First-principles data

With DFT (PBEsol), we obtain for Ru at the Ta position (Ru_Ta) in rock-salt TaC (Fm-3m) (remark: not checked against measurements) a formation energy change ΔE_form for a -1.5% hydrostatic change in cell volume of -59 meV, a formation energy change ΔE_form for a +1.5% hydrostatic change in cell volume of 54 meV, a ΔE_f at -2% biaxial strain in the (001) plane of -157 meV, a ΔE_f at +2% biaxial strain in the (001) plane of 105 meV, a ΔE_f at -1% strain under uniaxial stress along [100] of -29 meV and a ΔE_f at +1% strain under uniaxial stress along [100] of 24 meV.
Calculations on an antiparallel MgI2 bilayer undergoing an interlayer translation from the AbC AcB to the AbC BaC registry (sites lettered from the bottom, anions in capitals) with DFT-LDA (remark: not checked against measurements; the LDA lacks long-range dispersion) yield an interlayer binding energy of 7.27 meV/Å^2.
With r2SCAN+rVV10, we obtain for the band of the rock of CH3 bonded to C (mixed with the twist of CH2 bonded to C and Zn; wag of CH2 bonded to C and Zn; the 4th highest in wavenumber of 4 such; 2 modes per cell) at the reacting site after the step ZnEt2 → ZnEt* + Et* on bare Ru(0001) (1.0 nm² cell) (remark: such values missed their lab check in r2SCAN+rVV10; the product may have lower forms) a harmonic vibrational frequency (intensity-weighted average) of 931 1/cm and an ω_harm (D in place of H) of 680 1/cm.
Calculations on Sb diffusion by exchange with a vacancy in tungsten carbide WC (P-6m2) (on C's site, paired with a vacancy of C) with r2SCAN meta-GGA yield a QTAIM charge of Sb in the ground-state configuration of -0.26 e, a local magnetic moment on Sb in the most stable configuration of 0 μB, a relaxation volume in the lowest-energy state of 19.1 Å3, a d_min(Sb-W) in the lowest-energy configuration of 2.42 Å and a d_min(Sb-C) in the lowest-energy configuration of 2.96 Å.
Calculations on an In atom (bonded to 6 O; 3.62 Å from the defect) at an O vacancy (charge +2; the missing O was bonded to 1 In and 2 Ga; nearest metals In at 2.4 Å, Ga at 2.5 Å, Ga at 2.6 Å, Ga at 2.8 Å and Ga at 3.2 Å) in amorphous In-Ga-O with In:Ga = 1:2 with r2SCAN meta-GGA (remark: not checked against measurements; a learned potential made the glass; includes a lasting rearrangement of the glass; without the cell's charged background, about 0.2 eV higher per unit of positive charge; with the core hole its sign may differ) yield an initial-state In 1s binding energy relative to the average for indium in the defect-free film of -0.13 eV and a ΔE_B(In 1s, initial state) with respect to the same site in the defect-free cell of -0.11 eV.
With DD-PBE0 on r2SCAN geometries, we obtain for an extra La atom in amorphous MgSiO3 (Fermi level at mid-gap) (remark: not checked against measurements; a learned potential made the glass) an energetically favoured charge state of 3 e.
With r2SCAN meta-GGA, we obtain for the Zn interstitial (Zn_i) in tantalum carbide Ta2C (P-3m1) (remark: not checked against measurements) an E_sol(Zn) vs. bulk Zn of 4.86 eV.
Calculations on the ligand-exchange pathway from WOF4 + SiH2Cl2 to WH(O)F3 + SiHCl2F in the gas phase with transition-state theory with Eckart tunneling on PW6B95-D3(BJ)//ωB97X-D3(BJ) (ωB97X-V for some structures) (remark: not checked against measurements) yield a log10(k_∞/cm³ molecule⁻¹ s⁻¹) at 100 °C of -24.7, a log10(k_∞/cm³ molecule⁻¹ s⁻¹) at 200 °C of -22.6, a log10(k_∞/cm³ molecule⁻¹ s⁻¹) at 300 °C of -21.2 and a log10(k_∞/cm³ molecule⁻¹ s⁻¹) at 400 °C of -20.2.
Calculations on interstitial Hf diffusion in tantalum nitride Ta4N5 (I4/m) with r2SCAN meta-GGA yield a QTAIM (Bader) net atomic charge of Hf at the saddle point of 2.21 e, a m_Hf at the TS of 0 μB, a saddle-point relaxation volume of 20.0 Å3 and a minimum Hf-N distance at the transition state of 2.09 Å.
Calculations on the vacancy-P pair (V_In–P_In) in indium phosphide InP (charge -1, Cs symmetry, local vibrational mode: the 9th highest of 10 found about its light atoms, mostly of atoms other than the defect's P, in a phonon gap) with r2SCAN meta-GGA (remark: further local modes may be missing) yield a proportion of the vibrational mode's kinetic energy localised on one phosphorus atom 2.19 Å from the defect's phosphorus of 0.57, a proportion of the vibrational mode's kinetic energy localised on one phosphorus atom 2.28 Å from the defect's phosphorus of 0.10, a mode KE fraction on P at 2.29 Å from the defect P (maximum over 2 such atoms) of 0.07, a mode KE fraction on a P neighbor at 2.29 Å from the defect P (lower value of 2 such neighbors) of 0.05 and a mode kinetic energy fraction on the defect P of 0.05.
With PBEsol on rescaled r2SCAN geometries, we obtain for an additional O atom in a-W2N (in one cell, at the highest saddle of the easiest endless path, with nearby atoms W 1.92, W 1.94, W 2.19, W 2.23 Å away, without zero-point energy) (remark: not checked against measurements; a site's energy may be too low, if the glass itself settled; a cell of the glass isn't fully settled; the settled glass's own saddles weren't calculated, which makes the barrier unsure; a most stable site has a host atom moved to another place, and a lower one may have been missed; for H in metallic glasses such barriers are mostly above the measured ones; a learned potential made the glass) an activation energy of the diffusion coefficient of 3.67 eV.
Calculations on a surface O atom (bonded to 2 H and Zr; donating an H bond to O; 0.5 Å above the adsorbate-free surface's top heavy atom) beside reacted 2,2,6,6-tetramethyl-3,5-heptanedione (enol) (split into C11H19O2 (on Zr) and H (on O)) on hydroxylated monoclinic ZrO2(-111), with 4.5 bridging OH per nm² (coverage 0.56 per nm²) with r2SCAN+rVV10 (remark: other products may be lower) yield a smallest bonded O–H distance of 0.96 Å, a maximum bond distance r_max(O–H) of 1.00 Å, a d_O-Zr of 2.30 Å and a H-to-acceptor separation in the H bond donated to oxygen of 1.61 Å.
With r2SCAN+rVV10, we obtain for the reaction NH3(g) → NH2* + H* (dissociative adsorption) at two bonded surface atoms (bare C and bare C) on otherwise H-covered diamond(110) (1.07 nm² cell) a ZPE correction to the activation barrier, relative to the adsorbed state of 0.07 eV, a zero-point energy correction to the transition-state energy relative to the separated reactants of 0.11 eV, a zero-point energy correction to the adsorption energy before reaction of 0.03 eV and a zero-point vibrational energy (ZPVE) correction to the reaction energy of the product relative to the separated reactants of 0.22 eV.
Calculations on NH2* on Al/Ni-terminated NiAl(110) precovered with 6.4 NH/nm² (0.94 nm² cell) with r2SCAN+rVV10//rev-vdW-DF2 (remark: the same calculation in rev-vdW-DF2 missed its lab check on clean surfaces) yield an energy of formation from NH3(g) and H2(g) of -0.59 eV and an adsorption energy penalty vs. the clean surface (positive = weaker binding) of -0.13 eV.
Calculations on the N-Ge pair (N_O–Ge_Y) in cubic Y2O3 (charge -2, on the Y site with 6 O at 2.28 Å, atom: N with 1 Ge at 1.86 Å and 3 Y at 2.28 to 2.36 Å, part of the defect) with r2SCAN meta-GGA yield a ground-state Bader charge of N of -1.81 e.
Calculations on the reaction ZrCl4(g) + 8 SiH3Cl(g) → ZrSi2(s) + 6 SiCl2(g) + 12 H2(g) with optB88-vdW//rev-vdW-DF2 (remark: this method missed its lab check, putting depositions too far uphill) yield a ΔE_rxn (electronic) of 8.44 eV, a Δ_rG at 200 °C, p_i = 1 bar for every gas of 2.61 eV, a Δ_rG at 300 °C, p_i = 1 bar for every gas of 1.53 eV and a Δ_rG at 400 °C, p_i = 1 bar for every gas of 0.44 eV.